Calculated properties

harmonic transition-state theory on RPBE//rev-vdW-DF2 predicts that the reaction Cu(hfac)2* → Cu(hfac)* + hfac* on Al/Cu-terminated η2-CuAl(001) (axes b < c < a) (hfac: hexafluoroacetylacetonate) (remark: it probably has a faster way to split; an earlier saddle may be higher) has a 200 °C forward rate constant, log10(k/s⁻¹) of 11.5, a 300 °C forward rate constant, log10(k/s⁻¹) of 11.7, a 400 °C forward rate constant, log10(k/s⁻¹) of 11.8, a base-10 logarithm of the per-site reverse rate constant in s⁻¹ at 300 °C and unit coverages of 1.4 and a log10 of the probability of reaction per surface impingement from the gas at 300 °C of 0.0.
G0W0@ωB97X-D3(BJ)//ωB97X-D3(BJ) predicts that gaseous Ni(dmamp) (name: (1-dimethylamino-2-methyl-2-propoxo)nickel) (remark: not checked against measurements) has a binding energy of occupied level 31 counted down from the HOMO, degenerate levels counted once of 20.3 eV, a binding energy of occupied level 32 counted down from the HOMO, degenerate levels counted once of 21.8 eV, a binding energy of occupied level 33 counted down from the HOMO, degenerate levels counted once of 22.6 eV, a binding energy of occupied level 34 counted down from the HOMO, degenerate levels counted once of 23.6 eV, a binding energy of occupied level 35 counted down from the HOMO, degenerate levels counted once of 23.8 eV and a binding energy of occupied level 36 counted down from the HOMO, degenerate levels counted once of 28.2 eV.
HSE06 on r2SCAN+rVV10 geometries predicts that Pca2₁ HfO$_2$ with 3.12% Be on cation sites, compensated by vacancies on 1.56% of O sites ((111)-oriented film at +2% epitaxial strain, biaxial, one Hf$_{31}$BeO$_{63}$ special quasirandom structure, uniform switching in which polar layers become spacers and vice versa) (remark: another path to the same state is lower) has a calculated band gap E$_g$ (at the transition state) of 5.6 eV.
DD-PBE0 on HSE06 geometries gives a pair made of boron at the aluminum position and a nitrogen-site vacancy (BAl–VN) in wurtzite aluminum nitride (charge +2, spin 1/2, about Cs symmetry, nucleus: Al with 4 N at 1.88 to 1.98 Å, 3.09 Å from the atom with the most spin) a ²⁷Al C$_Q$ of 4.50 MHz and a spin-up minus spin-down electron count in the atom's Voronoi cell of 0.006 electrons.
r²SCAN predicts that an extra O atom in amorphous NbN (mean over cells) (remark: not checked against measurements; a cell of the glass isn't fully settled; the settled glass's own saddles weren't calculated, which makes the barrier unsure; a learned potential made the glass) has a zero-point correction to the activation energy of permeation (from triplet O2 gas) of 0.02 eV.
ωB97M-V//ωB97X-D3(BJ) gives gas-phase fragmentation of the Cr(C$_2$H$_4$)(CO)$_4$⁻ anion to Cr(CO)$_4$⁻ and neutral C$_2$H$_4$ (remark: not checked against measurements) an energy change on dissociation at 0 K of 1.22 eV.
optB88-vdW on rev-vdW-DF2 geometries predicts that an ordered monolayer of the sulfonic acid C6H6O3S (R-SO3H → RSO3* + H*, R = phenyl, H* on a surface anion) on pristine (110) surface of rutile GeO$_2$ (coverage 2.8 molecules nm⁻², 1 per surface cell) (remark: this kind of calculation missed its lab check; sensitive to the slab's thickness; such changes were mostly too negative) has a change in work function after coating, taken as the vacuum-level step with band bending neglected of -2.42 eV.
r²SCAN gives the recoil ejection of N from the surface of adsorbate-free VN(100) (momentum imparted along the outward normal to N lying 0.09 Å below the uppermost atom and held to the surface by 5 N-V bonds, 0.67 nm² surface cell at 0 K) a ⟨d(N-V)⟩ to the surface before the kick of 2.07 Å, a pre-kick Bader charge of the kicked N of -1.59 e and a pre-recoil average Bader net charge of the vanadium atoms bonded to it of 1.62 e.
LAK with a full core hole on r2SCAN geometries gives an O atom (neighbours Ga at 1.86 Å (which has 4 O), Ga at 1.87 Å (4 O), Zn at 2.32 Å (5 O), In at 2.42 Å (4 O); 3.23 Å from the defect) at an O vacancy (charge 0; the missing O was bonded to 1 In and 1 Ga; nearest metals Ga at 1.6 Å, In at 1.7 Å, Ga at 2.8 Å, Zn at 3.0 Å and Ga at 3.7 Å) in amorphous In-Ga-Zn-O (In:Ga:Zn = 1:4:1) (remark: such values missed their lab check; a learned potential made the glass) an E$_{onset}$(with defect) − E$_{onset}$(without defect) for the same atom's O K-edge absorption of -0.34 eV and a ΔE$_{centroid}$ (O K-edge XAS, relative to the same atom without the defect) of 0.05 eV.
r2SCAN+rVV10 on rev-vdW-DF2 geometries gives an ordered monolayer of the thiol C6H6S (R-SH → RS* + ½ H2, R = phenyl) on clean β-Mo$_2$N(001) (coverage 3.69 molecules nm⁻², 2 per surface cell) (remark: not checked against measurements; r2SCAN+rVV10's magnetism here may be an artefact) a work function Φ of the uncoated substrate of 3.80 eV.
PBEsol on r2SCAN geometries gives densified a-SiO$_2$ with one extra Ni atom (charge state q = 0, lowest-energy site per supercell, averaged over supercells) (remark: not checked against measurements; the glass is a bond-switching model; this method may prefer other sites) a solution energy with respect to elemental bulk Ni of 3.31 eV and a solution energy referenced to the isolated Ni atom of -2.15 eV.
PBE0-D3(BJ)//ωB97X-D3(BJ) gives the gas-phase protolysis SiF2(CH3)2 + HF → SiF3CH3 + CH4 an enthalpy change of the reaction at 298 K of -141.6 kJ/mol.
HSE06 ΔSCF on r2SCAN geometries predicts that a Ga atom (neighbours O at 1.80, 1.82, 1.82 and 1.88 Å; nearest metal Ga at 2.89 Å; 2.51 Å from the defect) at interstitial H (charge +1; as a hydroxyl; nearest metals Ga at 2.5 Å, Ga at 2.5 Å, Ga at 2.8 Å, Ga at 2.9 Å and Ga at 3.2 Å) in a-Ga$_2$O$_3$ (remark: not checked against measurements; a learned potential made the glass; includes a lasting rearrangement of the glass; without the cell's charged background, about 0.2 eV higher per unit of positive charge) has a Ga 2p binding energy relative to the average for gallium in the defect-free film of 0.51 eV.
optB86b-vdW on r2SCAN geometries gives scandium at the iridium position (ScIr) in iridium oxide (IrO$_2$) (#136) (element-rich limits at μ$_i$ = μ$_i$(pure element) or where a vacancy formation energy reaches zero, other compounds neglected) (remark: not checked against measurements) a solution energy of Sc under Ir-rich conditions, relative to bulk Sc of -6.67 eV and a solution energy of Sc under O-rich conditions, relative to bulk Sc of -9.51 eV.
r²SCAN predicts that P-4m2 Si$_3$Ge with 1.9×10²⁰ Al atoms/cm³ occupying 0.521% of the Si positions (ordered alloy, neutral dopants (periodic supercell), site neighbored by 2 Si and 2 Ge, pristine r2SCAN lattice, site symmetry mm2, spin-orbit coupling excluded) (remark: the same calculation in HSE06 missed its lab check; another form is close in energy, and other methods may prefer it) has a calculated change in the gap between the host-like VBM and CBM on doping of -0.029 eV.
r2SCAN+rVV10//rev-vdW-DF2 predicts that the elementary step SiHCl$_3$* → SiCl$_3$* + H* on the Si termination of NiSi$_2$(111) at 8.7 nm⁻² Cl precoverage (simulation cell of 1.15 nm² in the surface plane) (remark: the same calculation in rev-vdW-DF2 missed its lab check on clean surfaces' barriers; the barrier may be too high, as the path starts above the reactants' lowest state; the surface itself rearranges; the layer rearranges into a higher form than its reference, and a lower one may exist; it binds differently on the clean surface) has a TS energy shift, covered minus clean surface, gas-referenced of 2.32 eV.